DFT results

formula  space group  system  functional  remark  result
palladium fluoride PdF4  Fdd2, #43  sulfur-on-fluorine substitution (S_F), 16b site (0.11, 0.09, 0.78), in equilibrium with the compound's decomposition products  r2SCAN with HSE06 band edges  further charges may be stable  charge-state +1 formation energy (EF at the VB maximum) 5.92 eV; charge-state 0 formation energy (EF at the VB maximum) 7.97 eV
HfO2  Pca21  F on O's site, site 4a at 0.13 0.43 0.36, in the growth that favours it most  r2SCAN with HSE06 band edges  -  charge-state +1 formation energy (EF at the VB maximum) -4.39 eV; charge-state -1 formation energy (EF at the VB maximum) 6.45 eV
copper indium tungsten oxide CuInW2O8  C2/c, #15  indium monovacancy (V_In), in the growth limit that most favours this defect  r2SCAN with HSE06 band edges  further charges may be stable  charge-state -3 formation energy (EF at the VB maximum) 2.57 eV
magnesium zirconium nitride MgZrN2  I41/amd, #141  nitrogen monovacancy (V_N), in the growth limit that most favours this defect  r2SCAN with HSE06 band edges  further charges may be stable  charge-state +3 formation energy (EF at the VB maximum) -2.94 eV; charge-state +2 formation energy (EF at the VB maximum) -2.16 eV; charge-state +1 formation energy (EF at the VB maximum) -0.63 eV; charge-state 0 formation energy (EF at the VB maximum) 0.96 eV
calcium ferrite-type Sc2SrO4  -  native oxygen interstitial (O_i), in the growth limit that most favours this defect  r2SCAN with HSE06 band edges  further charges may be stable  charge-state 0 formation energy (EF at the VB maximum) 2.25 eV; charge-state -1 formation energy (EF at the VB maximum) 5.07 eV; charge-state -2 formation energy (EF at the VB maximum) 7.80 eV
BaYCuTe2Se  Cmcm  Fe on Cu's site, in the growth that favours it most  r2SCAN+rVV10 with HSE06 band edges  -  charge-state +2 formation energy (EF at the VB maximum) 0.00 eV; charge-state +1 formation energy (EF at the VB maximum) -0.01 eV; charge-state 0 formation energy (EF at the VB maximum) 0.72 eV
GeAsSe  C2/m  As vacancy, in the growth that favours it most  r2SCAN+rVV10 with HSE06 band edges  -  charge-state +1 formation energy (EF at the VB maximum) 1.58 eV; charge-state 0 formation energy (EF at the VB maximum) 1.78 eV; charge-state -1 formation energy (EF at the VB maximum) 2.11 eV; charge-state -2 formation energy (EF at the VB maximum) 3.31 eV; charge-state -3 formation energy (EF at the VB maximum) 5.11 eV
yttrium carbide Y4C7  P21/c, #14  aluminum-on-carbon substitution (Al_C), Wyck. 2a, frac. coords. 0 0 0, most defect-favoring growth limit  r2SCAN with HSE06 band edges  further charges may be stable  charge-state +3 formation energy (EF at the VB maximum) 2.02 eV; charge-state +2 formation energy (EF at the VB maximum) 2.27 eV; charge-state +1 formation energy (EF at the VB maximum) 2.55 eV
potassium silver sulfide KAg5S3  P-62c, #190  fluorine-on-sulfur substitution (F_S), 6h site at (0.09, 0.87, 0.25), under the most favorable growth conditions for the defect  r2SCAN with HSE06 band edges  -  charge-state +1 formation energy (EF at the VB maximum) 0.76 eV; charge-state 0 formation energy (EF at the VB maximum) 1.94 eV; charge-state -1 formation energy (EF at the VB maximum) 3.36 eV
lanthanum zirconium oxide La2Zr2O7  C2/m, #12  native zirconium interstitial (Zr_i), in the growth limit that most favours this defect  r2SCAN with HSE06 band edges  further charges may be stable  charge-state +4 formation energy (EF at the VB maximum) -12.73 eV; charge-state +3 formation energy (EF at the VB maximum) -9.56 eV; charge-state +2 formation energy (EF at the VB maximum) -5.72 eV; charge-state +1 formation energy (EF at the VB maximum) -1.44 eV; charge-state 0 formation energy (EF at the VB maximum) 3.33 eV; charge-state -1 formation energy (EF at the VB maximum) 8.59 eV
InCuGeSe4  I-4, #82  hydrogen interstitial defect (H_i), in the growth limit that most favours this defect  r2SCAN+rVV10 with HSE06 band edges  -  charge-state +1 formation energy (EF at the VB maximum) 0.63 eV; charge-state 0 formation energy (EF at the VB maximum) 2.03 eV; charge-state -1 formation energy (EF at the VB maximum) 2.97 eV
zinc gallium sulfide ZnGa2S4  P-42m, #111  gallium monovacancy (V_Ga), in the growth limit that most favours this defect  r2SCAN with HSE06 band edges  further charges may be stable  charge-state +1 formation energy (EF at the VB maximum) 0.97 eV; charge-state 0 formation energy (EF at the VB maximum) 2.40 eV; charge-state -1 formation energy (EF at the VB maximum) 3.82 eV; charge-state -2 formation energy (EF at the VB maximum) 5.98 eV; charge-state -3 formation energy (EF at the VB maximum) 8.18 eV
cadmium beryllium oxide Cd2BeO3  Cmc21, #36  hydrogen interstitial defect (H_i), in the growth limit that most favours this defect  r2SCAN with HSE06 band edges  -  charge-state +1 formation energy (EF at the VB maximum) -1.15 eV; charge-state 0 formation energy (EF at the VB maximum) 0.97 eV
strontium chromium nitride Sr2CrN3  P-1, #2  strontium monovacancy (V_Sr), Wyckoff 2i, x = 0.34, y = 0.56, z = 0.3, growth conditions giving the defect its lowest formation energy  r2SCAN with HSE06 band edges  further charges may be stable  charge-state -2 formation energy (EF at the VB maximum) 3.93 eV
BiPS4  Ibca, #73  native bismuth interstitial (Bi_i), in the growth limit that most favours this defect  r2SCAN+rVV10 with HSE06 band edges  further charges may be stable; From another starting structure this defect rearranged the whole cell, so a lower form exists, its energies are upper limits, and its levels may be wrong  charge-state +3 formation energy (EF at the VB maximum) -3.38 eV; charge-state +1 formation energy (EF at the VB maximum) -0.06 eV
dysprosium aluminum chloride DyAl3Cl12  P3112, #151  silicon-on-aluminum substitution (Si_Al), 6c site (0.03, 0.44, 0.27), most favorable growth conditions for this defect  r2SCAN+rVV10 with HSE06 band edges  further charges may be stable  charge-state +1 formation energy (EF at the VB maximum) -2.18 eV; charge-state 0 formation energy (EF at the VB maximum) 1.71 eV; charge-state -1 formation energy (EF at the VB maximum) 5.58 eV
CaSb10O10S6  C2/c, #15  lithium-on-calcium substitution (Li_Ca), in the growth limit that most favours this defect  r2SCAN with HSE06 band edges  further charges may be stable; The perfect crystal gains by a distortion that a defect or a carrier set off in another calculation, so it is probably unstable at 0 K, and these numbers are for the undistorted form  charge-state -1 formation energy (EF at the VB maximum) 1.83 eV
chalcopyrite GaAgTe2  -  silver monovacancy (V_Ag), in the growth limit that most favours this defect  r2SCAN+rVV10 with HSE06 band edges  -  charge-state 0 formation energy (EF at the VB maximum) 0.46 eV; charge-state -1 formation energy (EF at the VB maximum) 0.49 eV
wurtzite-stannite HgCu2GeS4  Pmn21, #31  antisite germanium on the copper sublattice (Ge_Cu), in the growth limit that most favours this defect  r2SCAN with HSE06 band edges  further charges may be stable  charge-state +3 formation energy (EF at the VB maximum) 0.43 eV; charge-state +2 formation energy (EF at the VB maximum) 0.70 eV; charge-state +1 formation energy (EF at the VB maximum) 0.91 eV
copper vanadium selenide Cu3VSe4  P-43m, #215  molybdenum-on-vanadium substitution (Mo_V), in the growth limit that most favours this defect  r2SCAN with HSE06 band edges  further charges may be stable  charge-state +1 formation energy (EF at the VB maximum) -0.69 eV; charge-state 0 formation energy (EF at the VB maximum) 0.35 eV; charge-state -1 formation energy (EF at the VB maximum) 2.34 eV
Ga5As3S3  Pmm2, #25  silicon-on-gallium substitution (Si_Ga), Wyckoff position 2g (0, 0.35, 0.03), chemical potential limit giving the lowest defect formation energy  r2SCAN with HSE06 band edges  -  charge-state +1 formation energy (EF at the VB maximum) -0.11 eV; charge-state -1 formation energy (EF at the VB maximum) 2.98 eV
AuOF  R-3, #148  hydrogen interstitial defect (H_i), atomic chemical potentials pinned by the products of host decomposition  r2SCAN with HSE06 band edges  -  charge-state +1 formation energy (EF at the VB maximum) -0.74 eV; charge-state 0 formation energy (EF at the VB maximum) 1.00 eV; charge-state -1 formation energy (EF at the VB maximum) 4.47 eV
Ba3P6O6N8  P-3  O vacancy, in equilibrium with the phases into which the crystal would decompose  r2SCAN with HSE06 band edges  further charges may be stable  charge-state +2 formation energy (EF at the VB maximum) -0.62 eV; charge-state +1 formation energy (EF at the VB maximum) -0.09 eV; charge-state 0 formation energy (EF at the VB maximum) 1.03 eV
foordite (Nb2SnO6)  -  tin monovacancy (V_Sn), in the growth limit that most favours this defect  r2SCAN with HSE06 band edges  -  charge-state +2 formation energy (EF at the VB maximum) 3.88 eV; charge-state 0 formation energy (EF at the VB maximum) 3.11 eV; charge-state -2 formation energy (EF at the VB maximum) 3.80 eV